First-principles data

Q: What does r2SCAN+rVV10 give for the band of the rock of CH3 bonded to Si (the highest in wavenumber of 3 such; 3 modes per cell) at the reacting site after the step O-H* + SiMe3(NMe2) → O-SiMe3* + HNMe2 on (10$\bar{1}$0) surface of α-quartz SiO$_2$ bearing 7.6 vicinal silanols per nm² (A$_{cell}$ = 1.3 nm²) (remark: not checked against measurements; the product may have lower forms)?
A: The IR intensity per cell with the field normal to the surface is 79 km/mol.